Simulation summary

Within MS-B86bl, a (10-10)-cut slab of Y₃PSe₂ (roughly 14 Å in thickness, a {211} face of the cubic parent, outermost yttrium substituted with lanthanum) is found to have an average DOS within approximately ±0.2 eV of the Fermi level of 0.376 states/eV per atom.